When the Σ3 (55-7)/(-1-13)[1-10] asymmetric tilt grain boundary in fcc Cu is calculated with r²SCAN, the nearest-neighbour Cu–Cu spacing (minimum) is 2.39 angstrom.